{"compound": "Sr13Al14", "space_group": "C2/m, #12", "method": "r2SCAN", "atomic volume [Å³/atom]": 29.9}